Simulation summary

## trimethylsilylated α-cristobalite SiO2(101) (2.4 OSiMe3/nm², 2.4 OH/nm²), reacted benzaldehyde (turned into C8H9O (with CH3 from the slab, on Si)), adsorbed at an areal density of 0.61/nm²
r2SCAN on r2SCAN+rVV10 geometries results
remark: one of several forms of this termination; other products may be lower
vacuum level with the adsorbate relative to that of the adsorbate-free surface: -0.06 eV